Simulation summary

r2SCAN+rVV10 predicts that tetragonal (P42/nmc) Hf₀.₅Zr₀.₅O₂ co-doped with 6.25 at.% Al and 6.25 at.% Ta (cation basis) (epitaxial constraint: polar phase (001), biaxial strain +2%, orientation of lowest energy for this phase, 1 SQS, Hf₁₄Zr₁₄Al₂Ta₂O₆₄) (remark: the tetragonal cell is distorted, and is tetragonal only on average) has a Bader charge of Al (average) of 2.59 e, a Bader charge of Hf (average) of 2.73 e, a Bader charge of Zr (average) of 2.69 e, a Bader charge of Ta (average) of 3.02 e and a Bader charge of O (average) of -1.36 e.
r2SCAN+rVV10 gives aluminum and silicon co-doped monoclinic Hf₀.₅Zr₀.₅O₂ (P21/c) on 6.25% and 3.12% of cation sites respectively, with 1.56% of O sites vacant for charge compensation (zero pressure, one Zr₁₅Hf₁₄Al₂SiO₆₃ SQS) a Bader charge of Al (average) of 2.59 e, a Bader charge of Hf (average) of 2.72 e, a Bader charge of Zr (average) of 2.68 e, a Bader charge of Si (average) of 3.29 e and a Bader charge of O (average) of -1.38 e.
r2SCAN+rVV10 predicts that tetragonal (P42/nmc) HfO2 with Al on 6.25% of the cation sites, Sc on 6.25% of the cation sites and compensating vacancies on 3.12% of the O sites (stress-free, one quasi-random Hf28Al2Sc2O62 cell) (remark: the tetragonal cell is distorted, and is tetragonal only on average) has a Bader charge of Al (average) of 2.58 e, a Bader charge of Hf (average) of 2.73 e, a Bader charge of Sc (average) of 2.13 e and a Bader charge of O (average) of -1.39 e.
r2SCAN+rVV10 predicts that planar-constrained hexagonal h-AlN with 12.5% of the cations replaced by Zn and 12.5% by Hf (zero pressure, one Al₃₆Zn₆Hf₆N₄₈ SQS) has a Bader charge of Al (average) of 2.52 e, a Bader charge of Hf (average) of 2.35 e, a Bader charge of Zn (average) of 1.14 e and a Bader charge of N (average) of -2.33 e.
r2SCAN+rVV10 gives planar-constrained hexagonal h-AlN with 33.3% of the cations replaced by Zn and 16.7% by Ta (zero pressure, one Al₂₄Zn₁₆Ta₈N₄₈ SQS) a Bader charge of Al (average) of 2.52 e, a Bader charge of Ta (average) of 2.56 e, a Bader charge of Zn (average) of 1.14 e and a Bader charge of N (average) of -2.06 e.
r2SCAN+rVV10 predicts that Ti-doped wurtzite Al₀.₆₇Sc₀.₃₃N with Ti on 6.25% of cation sites and charge-compensating vacancies on 2.08% of cation sites (zero pressure, one Al₂₈Sc₁₆Ti₃N₄₈ SQS) has a Bader charge of Al (average) of 2.50 e, a Bader charge of Sc (average) of 1.89 e, a Bader charge of Ti (average) of 2.04 e and a Bader charge of N (average) of -2.21 e.
r2SCAN+rVV10 predicts that wurtzite AlN with Gd on 16.7% of the cation sites ((0001) film at -3% biaxial strain, one quasi-random Al40Gd8N48 cell) has a Bader charge of Al (average) of 2.49 e, a Bader charge of Gd (average) of 1.85 e and a Bader charge of N (average) of -2.39 e.
r2SCAN+rVV10 gives polar orthorhombic (Pca21) HfO₂ with Al on 12.5% of the cation sites and compensating vacancies on 3.12% of the O sites (zero pressure, one Hf₂₈Al₄O₆₂ SQS) (remark: a more distorted form of the stress-free polar phase is lower) a Bader charge of Al (average) of 2.59 e, a Bader charge of Hf (average) of 2.72 e and a Bader charge of O (average) of -1.40 e.
r2SCAN+rVV10 predicts that Pca2₁ ZrO₂ with 6.25% Al on cation sites and compensating vacancies on 1.56% of O sites, dopants filling adjacent cation planes perpendicular to the b axis in turn (Zr₃₀Al₂O₆₃ supercell, zero stress) has a Bader charge of Al (average) of 2.59 e, a Bader charge of Zr (average) of 2.69 e and a Bader charge of O (average) of -1.36 e.
r2SCAN+rVV10 gives Y-substituted Al₀.₆₇Sc₀.₃₃N in the zinc blende structure, with an Y cation site fraction of 12.5% (zero pressure, one Al₂₆Sc₁₆Y₆N₄₈ SQS) a Bader charge of Al (average) of 2.48 e, a Bader charge of Sc (average) of 1.86 e, a Bader charge of Y (average) of 1.94 e and a Bader charge of N (average) of -2.20 e.
r2SCAN+rVV10 gives Al₀.₆₇Sc₀.₃₃N, layered hexagonal, buckling suppressed by constraint, Ga dopant on 8.33% of cation sites (epitaxially strained to the (0001) plane of the wurtzite phase at +3% biaxial strain, single Al₂₈Sc₁₆Ga₄N₄₈ SQS) a Bader charge of Al (average) of 2.51 e, a Bader charge of Sc (average) of 1.87 e, a Bader charge of Ga (average) of 1.68 e and a Bader charge of N (average) of -2.23 e.
r2SCAN+rVV10 predicts that wurtzite AlN doped with 33.3% Y on the cation sites ((0001)-oriented film at +1% biaxial strain, single Al₃₂Y₁₆N₄₈ special quasirandom structure) has a Bader charge of Al (average) of 2.48 e, a Bader charge of Y (average) of 1.96 e and a Bader charge of N (average) of -2.31 e.
r2SCAN+rVV10 predicts that wurtzite-structure AlN containing 25 at.% calcium and 25 at.% silicon relative to total cations (zero pressure, one Al₂₄Ca₁₂Si₁₂N₄₈ SQS) has a Bader charge of Al (average) of 2.49 e, a Bader charge of Ca (average) of 1.44 e, a Bader charge of Si (average) of 3.11 e and a Bader charge of N (average) of -2.38 e.
r2SCAN+rVV10 predicts that wurtzite-structure AlN containing 16.7 at.% zinc and 16.7 at.% silicon relative to total cations ((0001)-oriented film at +1% biaxial strain, single Al₃₂Zn₈Si₈N₄₈ special quasirandom structure) has a Bader charge of Al (average) of 2.50 e, a Bader charge of Zn (average) of 1.11 e, a Bader charge of Si (average) of 3.14 e and a Bader charge of N (average) of -2.37 e.
r2SCAN+rVV10 gives P42/nmc HfO₂ containing 6.25 cation% Al, 3.12 cation% Ti and compensating vacancies on 1.56% of O sites (zero pressure, one Hf₂₉Al₂TiO₆₃ SQS) (remark: the tetragonal cell is distorted, and is tetragonal only on average) a Bader charge of Al (average) of 2.58 e, a Bader charge of Hf (average) of 2.73 e, a Bader charge of Ti (average) of 2.35 e and a Bader charge of O (average) of -1.38 e.
r2SCAN+rVV10 gives AlN in the NaCl (B1) structure containing 4.17% ytterbium on the metal sites (zero pressure, one Al₄₆Yb₂N₄₈ SQS) a Bader charge of Al (average) of 2.54 e, a Bader charge of Yb (average) of 1.91 e and a Bader charge of N (average) of -2.51 e.
r2SCAN+rVV10 predicts that layered hexagonal (held flat) Al0.75Sc0.25N with Zn on 8.33% of the cation sites and O on 8.33% of the anion sites (stress-free, one quasi-random Al32Sc12Zn4N44O4 cell) has a Bader charge of Al (average) of 2.52 e, a Bader charge of Zn (average) of 1.17 e, a Bader charge of Sc (average) of 1.89 e, a Bader charge of N (average) of -2.31 e and a Bader charge of O (average) of -1.56 e.
r2SCAN+rVV10 gives antipolar orthorhombic (Pbca) ZrO2 with Al on 12.5% of the cation sites, Ge on 6.25% of the cation sites and compensating vacancies on 3.12% of the O sites (stress-free, one quasi-random Zr26Al4Ge2O62 cell) a Bader charge of Al (average) of 2.59 e, a Bader charge of Zr (average) of 2.68 e, a Bader charge of Ge (average) of 2.46 e and a Bader charge of O (average) of -1.37 e.
r2SCAN+rVV10 gives Zr-doped wurtzite Al₀.₇₅Sc₀.₂₅N with Zr on 6.25% of cation sites and charge-compensating vacancies on 2.08% of cation sites ((0001)-oriented film at 0% biaxial strain, single Al₃₂Sc₁₂Zr₃N₄₈ special quasirandom structure) a Bader charge of Al (average) of 2.50 e, a Bader charge of Sc (average) of 1.89 e, a Bader charge of Zr (average) of 2.32 e and a Bader charge of N (average) of -2.28 e.
r2SCAN+rVV10 gives layered hexagonal (held flat) AlN with Ca on 8.33% of the cation sites and Si on 8.33% of the cation sites (clamped to the wurtzite phase's (0001) plane at +2% biaxial strain, one quasi-random Al40Ca4Si4N48 cell) a Bader charge of Al (average) of 2.52 e, a Bader charge of Ca (average) of 1.35 e, a Bader charge of Si (average) of 3.16 e and a Bader charge of N (average) of -2.48 e.
r2SCAN+rVV10 gives wurtzite-structure AlN containing 16.7 at.% calcium and 8.33 at.% tantalum relative to total cations (zero pressure, one Al₃₆Ca₈Ta₄N₄₈ SQS) a Bader charge of Al (average) of 2.49 e, a Bader charge of Ca (average) of 1.43 e, a Bader charge of Ta (average) of 2.47 e and a Bader charge of N (average) of -2.31 e.
r2SCAN+rVV10 predicts that P42/nmc-phase HfO₂ whose cation sites are 12.5% Al and whose O sites are 3.12% vacant, the vacancies compensating the dopant (epitaxial constraint: polar phase (001), biaxial strain -2%, orientation of lowest energy for this phase, 1 SQS, Hf₂₈Al₄O₆₂) (remark: the tetragonal cell is distorted, and is tetragonal only on average) has a Bader charge of Al (average) of 2.58 e, a Bader charge of Hf (average) of 2.73 e and a Bader charge of O (average) of -1.40 e.
r2SCAN+rVV10 gives wurtzite-structure AlN containing 12.5 at.% calcium and 12.5 at.% tin relative to total cations (zero pressure, one Al₃₆Ca₆Sn₆N₄₈ SQS) a Bader charge of Al (average) of 2.49 e, a Bader charge of Sn (average) of 2.00 e, a Bader charge of Ca (average) of 1.43 e and a Bader charge of N (average) of -2.30 e.
r2SCAN+rVV10 gives vacancy-compensated layered hexagonal AlN (buckling fixed at zero, 12.5 cation% Be, 4.17% of N sites vacant) (zero pressure, one Al₄₂Be₆N₄₆ SQS) a Bader charge of Al (average) of 2.52 e, a Bader charge of Be (average) of 1.74 e and a Bader charge of N (average) of -2.53 e.
r2SCAN+rVV10 predicts that wurtzite Al0.75Sc0.25N with Mg on 4.17% of the cation sites and Hf on 4.17% of the cation sites (stress-free, one quasi-random Al32Sc12Hf2Mg2N48 cell) has a Bader charge of Al (average) of 2.49 e, a Bader charge of Hf (average) of 2.32 e, a Bader charge of Sc (average) of 1.89 e, a Bader charge of Mg (average) of 1.69 e and a Bader charge of N (average) of -2.30 e.
r2SCAN+rVV10 predicts that wurtzite Al0.75Sc0.25N with Y on 16.7% of the cation sites (stress-free, one quasi-random Al28Sc12Y8N48 cell) has a Bader charge of Al (average) of 2.48 e, a Bader charge of Y (average) of 1.97 e, a Bader charge of Sc (average) of 1.88 e and a Bader charge of N (average) of -2.25 e.
r2SCAN+rVV10 predicts that AlN, layered hexagonal, buckling suppressed by constraint, B dopant on 8.33% of cation sites (epitaxially strained to the (0001) plane of the wurtzite phase at -3% biaxial strain, single Al₄₄B₄N₄₈ SQS) has a Bader charge of Al (average) of 2.51 e, a Bader charge of B (average) of 2.31 e and a Bader charge of N (average) of -2.50 e.
r2SCAN+rVV10 predicts that P42/nmc-phase ZrO₂ whose cation sites are 3.12% Al and whose anion sites are 1.56% F (zero pressure, one Zr₃₁AlO₆₃F SQS) has a Bader charge of Al (average) of 2.60 e, a Bader charge of Zr (average) of 2.70 e, a Bader charge of O (average) of -1.35 e and a Bader charge of F (average) of -0.88 e.
r2SCAN+rVV10 gives polar orthorhombic (Pca21) Hf₀.₅Zr₀.₅O₂ with Al on 6.25% of the cation sites and compensating vacancies on 1.56% of the O sites ((001)-oriented film at -2% biaxial strain, single Hf₁₅Zr₁₅Al₂O₆₃ special quasirandom structure) a Bader charge of Al (average) of 2.60 e, a Bader charge of Hf (average) of 2.72 e, a Bader charge of Zr (average) of 2.68 e and a Bader charge of O (average) of -1.37 e.
r2SCAN+rVV10 gives layered hexagonal (held flat) AlN with Mg on 25% of the cation sites and Ta on 12.5% of the cation sites (stress-free, one quasi-random Al30Mg12Ta6N48 cell) a Bader charge of Al (average) of 2.52 e, a Bader charge of Ta (average) of 2.55 e, a Bader charge of Mg (average) of 1.71 e and a Bader charge of N (average) of -2.32 e.
r2SCAN+rVV10 predicts that wurtzite AlN doped with 16.7% B on the cation sites ((0001)-oriented film at -3% biaxial strain, single Al₄₀B₈N₄₈ special quasirandom structure) has a Bader charge of Al (average) of 2.50 e, a Bader charge of B (average) of 2.23 e and a Bader charge of N (average) of -2.46 e.
r2SCAN+rVV10 gives wurtzite-structure AlN containing 8.33 at.% calcium and 8.33 at.% titanium relative to total cations ((0001)-oriented film at 0% biaxial strain, single Al₄₀Ca₄Ti₄N₄₈ special quasirandom structure) a Bader charge of Al (average) of 2.49 e, a Bader charge of Ca (average) of 1.43 e, a Bader charge of Ti (average) of 2.05 e and a Bader charge of N (average) of -2.37 e.